Simulation summary

HSE06 gives a silver-for-titanium substitution (Ag_Ti) in TiW7 in P-4m2, tetragonal (on 1 of 4 sublattice sites) a density of states N(E) averaged over approximately E_F ± 0.4 eV of 0.499 states/eV per atom.
PBEsol+SOC gives a (001)-oriented film of Tm (thickness ~8 Å, La replacing the outermost Tm atoms) (remark: doubtful) a density of states N(E) averaged over approximately E_F ± 0.2 eV of 4.625 states/eV per atom.
HSE06 predicts that a EuRhSi3(100) slab in I4mm, tetragonal (6.2 Å thick layer) has a density of states N(E) averaged over approximately E_F ± 0.2 eV of 0.278 states/eV per atom, a spin polarisation of the electronic states near the Fermi level of 9.31 % and a highest spin moment of any atom of 6.933 μ_B.
PBEsol predicts that Li8S3Te in Pm-3m, cubic has a harmonic mean of the directional hole effective masses of 0.602 m_0, an arithmetic mean of the Voigt and Reuss shear moduli of 28.21 GPa, a VRH-averaged elastic modulus E of 67.49 GPa, a highest Γ-point phonon frequency of the simulation cell of 510.1 cm-1, a mixing energy relative to Li2S and Li2Te in the Fm-3m structure of 35.68 meV/atom and a ν_VRH of 0.196.
r2SCAN gives the (110) surface of CaAuAgIn in F-43m (7.3 Å film) a workfunction of 3.5 eV.
r²SCAN+rVV10 predicts that F6Ge2Pb in C2/m, monoclinic has an E_f of -2.3 eV atom⁻¹.
r2SCAN gives Mn2Co4Ga2C in I4/mmm (remark: doubtful: it relaxed to a cell whose proportions differ from the given one's by over 8%) a density of states N(E) averaged over approximately E_F ± 0.2 eV of 0.210 states/eV per atom, a spin polarisation of the electronic states near the Fermi level of 75.69 %, an arithmetic mean of the Voigt and Reuss shear moduli of 97.19 GPa, a VRH-averaged elastic modulus E of 250.7 GPa, a C11 of 295.2 GPa and a C12 of 148.1 GPa.
r2SCAN predicts that Ca3Ni2O6 in I4/mmm, tetragonal has a total magnetic moment per atom of 0.2 μB/atom.
r2SCAN predicts that a neutral arsenic interstitial (As_i) in AlAs2In2P in P1, triclinic (relative to the pure elements, supercell of 24 atoms) (remark: doubtful: it includes the strain energy of another functional's geometry) has a defect formation enthalpy ΔH_f of 3.5 eV.
r²SCAN+SOC gives In substituting for Si (next to 4 C) in Sn2Si3C2Ge3 in I-4m2 (1 in 15) a density of states N(E) averaged over approximately E_F ± 0.4 eV of 0.088 states/eV per atom.
r²SCAN+rVV10 gives a 2D sheet of SbSnTe3 in P21/m, monoclinic (1-layer) a cleavage energy E_cl of 0.3 J/m^2.
SOGGA predicts that Lu4S3Se in Pm-3m, cubic has a mean atomic volume of 19 Å³ per atom.